First-principles data

MgAl2SnO6 in P-3m1 / r2SCAN+D3(BJ) / unit cell dimension a 3.079 Å / lattice parameter c 13.43 Å / density 4.414 g/cm^3 / mean NN distance 1.874 Å
Co₅Ru₄Ni in No. 156 / PBEsol (remark: doubtful) / ΔH_f 0.13 eV/atom
B2 PdCu in No. 221 / LDA / average DOS within approximately ±0.2 eV of the Fermi level 0.893 states/eV per atom / Fermi-surface average of v_F 3.313 10⁵ m/s / polycrystalline shear modulus in the Voigt-Reuss-Hill approximation 58.71 GPa / isotropic Young's modulus in the Voigt–Reuss–Hill (VRH) scheme 161.3 GPa / elastic stiffness constant C11 239.0 GPa / elastic stiffness constant C12 199.6 GPa
Pb₃SnS₄ in No. 31 / HSE06 / unit cell dimension a 11.87 Å / b-axis lattice constant 6.139 Å / lattice parameter c 5.993 Å / density 6.604 g/cm^3 / mean NN distance 2.698 Å